When Al3AsSb2 [I-4m2] (-3% uniaxial strain along [001]) is calculated with RS-DDH, the computed minimum direct energy gap is 1.351 eV.
We ran hybrid DFT (HSE06) on Mo3AlCN [#164] and found that its computed VBM–CBM gap is 0.0 eV.